DFT results

formula	case	method	remark	incident electron energy at maximum ionization cross section [eV]
gaseous PhCF3	name: trifluoromethylbenzene	binary-encounter-Bethe (BEB) theory on Hartree-Fock orbitals with an ωB97M-V threshold	not checked against measurements	90
gaseous C2HF	name: fluoroacetylene	binary-encounter-Bethe (BEB) theory on Hartree-Fock orbitals with an ωB97M-V threshold	not checked against measurements	86
gaseous PhNO2	name: nitrobenzene	binary-encounter-Bethe (BEB) theory on Hartree-Fock orbitals with an ωB97M-V threshold	not checked against measurements	85
gaseous NO3	name: the neutral radical of the nitrato ligand	binary-encounter-Bethe (BEB) theory on Hartree-Fock orbitals with an ωB97M-V threshold	not checked against measurements; its ionization threshold is unsure	112